First-principles data

Calculations on the etch step (*O)2SiF2 + HF(g) + HF(g) → (*O)SiF3 + *OH + HF(g) (HF breaking the Si-O back bond, with a second HF as the proton's relay; once the site has reacted with 1 HF) on α-cristobalite SiO$_2$(101) with 4.9 NH$_2$ per nm² (1.63 nm² cell) with HSE06-D3(BJ)//r²SCAN+rVV10 with a ωB97M-V cluster correction (remark: not checked against measurements; the surface is metastable, as it has a lower form) yield a co-adsorption energy of the two reactant molecules (negative if bound) of -1.28 eV, a ΔE$_{rxn}$ with reactants and products at infinite separation of -0.20 eV and a ΔE (separated reactants → adsorbed products) of -0.63 eV.